Calculated properties

r2SCAN run on Sn at the Σ13 (510) symmetric tilt boundary with a [001] tilt axis in bcc molybdenum, segregant areal density 1.32 nm^-2 (remark: this method missed its lab check) finished: min. E_seg, E(most stable segregation site) − E(most stable site in bulk Mo) = -1.19 eV